Calculations on a (001)-oriented film of NiBiSe (about 9 Å thick) with PBEsol yield an electronic density of states near the Fermi level (within about 0.2 eV) of 0.513 states/eV per atom.
Calculations on the Y2Cu2GeSn (11-20) surface (#156) (6.5 Å film) with BEEF-vdW yield an electronic density of states near the Fermi level (within about 0.2 eV) of 0.652 states/eV per atom.
Calculations on the Ir5Rh4Co (110) surface (#123) (7.6 Å film) with HSE06 yield an electronic density of states near the Fermi level (within about 0.2 eV) of 0.650 states/eV per atom, an electron spin polarization in an energy window around EF of -12.97 % and a max. atomic spin moment ms of 2.369 μ_B.
With v2-sregTM, we obtain for Ti2NbAl3 (#164) an electronic density of states near the Fermi level (within about 0.2 eV) of 0.624 states/eV per atom.
With PBEsol, we obtain for the NbWMo2 (100) surface (#71) (9.5 Å film) an electronic density of states near the Fermi level (within about 0.2 eV) of 1.046 states/eV per atom.
Calculations on the Cr2CoB2 (101) surface (#127) (7.8 Å film) with r²SCAN yield an electronic density of states near the Fermi level (within about 0.2 eV) of 0.523 states/eV per atom, an electron spin polarization in an energy window around EF of 48.04 % and a max. atomic spin moment ms of 3.127 μ_B.
With PBEsol, we obtain for the (100) surface of IrAl3 (P42/mnm) (9.8 Å film) an electronic density of states near the Fermi level (within about 0.2 eV) of 0.448 states/eV per atom.
Calculations on the (110) surface of MoPt (Pmma) (8.1 Å film) with rMS-RPBEl yield an electronic density of states near the Fermi level (within about 0.2 eV) of 0.887 states/eV per atom.